Calculated properties

Compound & System & Theory & Remark & Result \\
\hline
amorphous In-Ga-Zn-O (In:Ga:Zn = 1:1:2) & O atom (bonded to 2 Ga and 1 Zn at 1.81 to 1.91 Å), quenched, defect-free, sample ID 4 & r2SCAN with semicore states & such values missed their lab check; a learned potential made the glass & quadrupole coupling C_Q of ¹⁷O 5.92 MHz \\
In-substituted wurtzite ZnO (cation-site fraction 12.5%) with compensating cation vacancies (cation-site fraction 6.25%) & fully relaxed, single Zn39In6O48 SQS, single domain & r2SCAN & the same calculation in r2SCAN+rVV10 missed its lab check & piezoelectric constant d33 17.1 pm/V; piezoelectric constant d31 -7.0 pm/V; piezoelectric constant d15 -11.0 pm/V; piezoelectric constant d33,f of a clamped film (along c) 9.22 pm/V \\